According to DFT (r2SCAN), Cu<sub>2</sub>HgSnTeS<sub>3</sub> (#8) has a net magnetic moment μ of 0.00 Bohr magnetons per atom.
At the DFT (r2SCAN) level, CeIr<sub>2</sub>Sn<sub>2</sub> (#129) (remark: the magnetic order is undecided) shows a net magnetic moment μ of 0.00 Bohr magnetons per atom.
At the DFT (r2SCAN) level, LiCu<sub>2</sub>Ge (#225) shows a net magnetic moment μ of 0.00 Bohr magnetons per atom.
According to DFT (r2SCAN), FeCo5 (Cmmm) has a net magnetic moment μ of 1.97 Bohr magnetons per atom.